amorphous In-Ga-O with In:Ga = 2:1, O atom (bonded to 2 In and 1 Ga; 2.55 Å from the defect) at an O vacancy holding one H (charge -1; as H on metal; the missing O was bonded to 1 In and 2 Ga; nearest metals Ga at 1.8 Å, Ga at 2.0 Å, In at 2.4 Å, Ga at 2.8 Å and In at 3.1 Å) / r²SCAN (remark: such values missed their lab check; a learned potential made the glass; it may ionize in a larger cell; metals trap two of the electrons, and in HSE06 such forms are almost never as stable as charge +1) / ¹⁷O QCC (C_Q) 4.39 MHz / asymmetry ηQ of the quadrupole coupling tensor 0.53
amorphous InGaZnO_x (In/Ga/Zn molar ratio 2/1/3), O atom (bonded to 1 In and 3 Zn at 1.93 to 2.22 Å), defect-free, melt-quenched sample 5 / r2SCAN with semicore states (remark: such values missed their lab check; a learned potential made the glass) / ¹⁷O QCC (C_Q) -1.64 MHz
amorphous InGaZnO_x (In/Ga/Zn molar ratio 1/3/2), O atom (bonded to 3 Ga; 2.80 Å from the defect) at an O vacancy (charge +2; the missing O was bonded to 2 Ga and 1 Zn; nearest metals Ga at 2.0 Å, Zn at 2.2 Å, Ga at 2.2 Å, Ga at 2.9 Å and Ga at 2.9 Å) / HSE06 on r2SCAN geometries (remark: such values missed their lab check; a learned potential made the glass) / ¹⁷O QCC (C_Q) 5.82 MHz
amorphous In-Zn-O with In:Zn = 5:1, O atom (bonded to 2 In and 2 Zn; 3.20 Å from the defect) at interstitial H (charge +1; as a hydroxyl; nearest metals Zn at 2.5 Å, Zn at 2.5 Å, In at 2.7 Å, In at 2.7 Å and In at 2.8 Å) / LAK on r2SCAN geometries (remark: such values missed their lab check; a learned potential made the glass) / ¹⁷O QCC (C_Q) 3.96 MHz
amorphous In-Zn oxide (In:Zn = 2:1), O atom (bonded to 2 In and 2 Zn; 3.91 Å from the defect) at interstitial H (charge -1; as a hydroxyl; nearest metals In at 2.2 Å, In at 2.5 Å, Zn at 2.5 Å, In at 2.9 Å and Zn at 3.2 Å) / LAK on r2SCAN geometries (remark: such values missed their lab check; a learned potential made the glass; it may ionize in a larger cell; metals trap two of the electrons, and in HSE06 such forms are almost never as stable as charge +1) / ¹⁷O QCC (C_Q) -1.18 MHz
amorphous In-Zn-O with In:Zn = 1:5, O atom (bonded to 1 In and 3 Zn; 3.15 Å from the defect) at an O vacancy holding one H (charge +1; as H on metal; the missing O was bonded to 4 Zn; nearest metals Zn at 1.9 Å, Zn at 2.0 Å, Zn at 2.0 Å, Zn at 2.6 Å and In at 3.0 Å) / HSE06 on r2SCAN geometries (remark: such values missed their lab check; a learned potential made the glass) / ¹⁷O QCC (C_Q) 2.47 MHz
amorphous In-Ga-O with In:Ga = 1:2, O atom (bonded to 2 In and 2 Ga; 3.47 Å from the defect) at interstitial H (charge +1; as a hydroxyl; nearest metals Ga at 2.5 Å, Ga at 2.6 Å, Ga at 2.8 Å, Ga at 2.9 Å and In at 3.1 Å) / LAK on r2SCAN geometries (remark: such values missed their lab check; a learned potential made the glass; includes a lasting rearrangement of the glass) / ¹⁷O QCC (C_Q) 2.71 MHz
amorphous InGaZnO_x (In/Ga/Zn molar ratio 5/1/3), O atom (bonded to 2 In, 1 Ga and 1 Zn; to 1 In, 1 Ga and 1 Zn without the defect; 3.07 Å from the defect) at an O vacancy (charge +2; the missing O was bonded to 2 In and 2 Zn; nearest metals Zn at 1.8 Å, Zn at 2.0 Å, In at 2.4 Å, In at 2.4 Å and Ga at 3.1 Å) / LAK on r2SCAN geometries (remark: such values missed their lab check; a learned potential made the glass; includes a lasting rearrangement of the glass) / ¹⁷O QCC (C_Q) 3.00 MHz
amorphous In-Ga oxide (In:Ga = 1:1), O atom (bonded to 2 In and 1 Ga at 1.83 to 2.36 Å), defect-free, quenched sample 8 / r2SCAN with semicore states (remark: such values missed their lab check; a learned potential made the glass) / ¹⁷O QCC (C_Q) 5.56 MHz
amorphous Ga-Zn-O with Ga:Zn = 2:1, O atom (bonded to 1 Ga and 3 Zn at 1.84 to 2.27 Å), defect-free, melt-quenched sample 8 / LAK on r2SCAN geometries (remark: such values missed their lab check; a learned potential made the glass) / ¹⁷O QCC (C_Q) 2.44 MHz
amorphous InGaZnO_x (In/Ga/Zn molar ratio 3/2/1), O atom (bonded to 2 In and 1 Ga; 2.56 Å from the defect) at interstitial H (charge -1; as H on metal; nearest metals Ga at 1.6 Å, Zn at 1.8 Å, Ga at 2.9 Å, Ga at 3.2 Å and In at 3.4 Å) / LAK on r2SCAN geometries (remark: such values missed their lab check; a learned potential made the glass; usually not the lowest form at this charge) / ¹⁷O QCC (C_Q) 5.04 MHz
amorphous InGaZnO_x (In/Ga/Zn molar ratio 1/4/1), O atom (bonded to 1 In and 2 Ga at 1.87 to 2.15 Å), defect-free, melt-quenched sample 5 / LAK on r2SCAN geometries (remark: such values missed their lab check; a learned potential made the glass) / ¹⁷O QCC (C_Q) 3.05 MHz